Simulation summary

## short-circuited RuO$_2$(100)/Pca2_1-Hf$_{0.5}$Zr$_{0.5}$O$_2$(001)/RuO$_2$(100) heterostructure with each electrode terminated by its O plane, 10 cation planes thick, ordered alloy, rutile RuO2 strained to fit the film, abrupt single-domain model, polarization counted from cubic fluorite, at the interface that the polarization points toward
r²SCAN+rVV10 results
remark: not checked against measurements; the film reconstructed here
areal density of contacts from the film's Zr to the electrode's Ru: 7.6 per nm²
shortest length of contacts from the film's Zr to the electrode's Ru: 2.96 Å
mean length of contacts from the film's Zr to the electrode's Ru: 3.23 Å